rev-vdW-DF2 gives the reaction AlCpCl2* → AlCl2* + (Cp)* on Al-terminated Al3Ti(110) (remark: the saddle has no imaginary mode on a rigid slab) a Al-C distance in the transition state (breaking bond) of 2.36 Å, a net Bader charge on the adsorbate in the transition state of -1.28 e and a zero-point correction to the forward barrier of -0.03 eV.

rev-vdW-DF2 predicts that Au_5 cluster supported on a WS2 monolayer (minimum-energy configuration found, non-reacted with the surface) (remark: the same calculation in r2SCAN+rVV10 missed its lab check; a cluster changed between flat and heaped in this method; the flat form isn't level) has a binding energy per atom against isolated adatoms (positive if bound) of 1.25 eV, an energy to detach one atom as an isolated adatom of 1.25 eV, an energy per atom relative to the bulk metal of 1.29 eV, a binding energy per atom against free atoms (positive if bound) of 2.08 eV and an energy to split into adsorbed clusters of 3 and 2 atoms of 1.28 eV.